formula	space group	theory	result
Al4CuRh3	Pmmm	r2SCAN meta-GGA	⟨q_Bader⟩(Rh) -2.26 e; ⟨q_Bader⟩(Cu) -1.13 e; ⟨q_Bader⟩(Al) 1.98 e
La5Sb2AsN	P4/mmm	r2SCAN+rVV10	⟨q_Bader⟩(La) 1.45 e; ⟨q_Bader⟩(Sb) -1.82 e; ⟨q_Bader⟩(As) -1.86 e; ⟨q_Bader⟩(N) -1.77 e